Calculated properties

[a dielectric-dependent hybrid + SOC] β-Al0.5In0.25Ga1.25O3/β-Al1.25In0.5Ga0.25O3, coherently strained to (−201)-oriented β-Al1.25In0.5Ga0.25O3: conduction band offset ΔE_c (positive if lower in β-Al0.5In0.25Ga1.25O3) = 0.400 eV, computed E_g(β-Al0.5In0.25Ga1.25O3) = 5.12 eV, computed E_g(β-Al1.25In0.5Ga0.25O3) = 5.59 eV
[HSE06 + SOC] Ga0.75In0.25As/In0.4375Al0.5625As0.5625P0.4375, coherently strained to (001)-oriented Ga0.75In0.25As: conduction band offset ΔE_c (positive if lower in Ga0.75In0.25As) = 0.587 eV, valence band offset ΔE_v (positive if lower in In0.4375Al0.5625As0.5625P0.4375) = 0.512 eV, computed E_g(Ga0.75In0.25As) = 0.883 eV, computed E_g(In0.4375Al0.5625As0.5625P0.4375) = 1.98 eV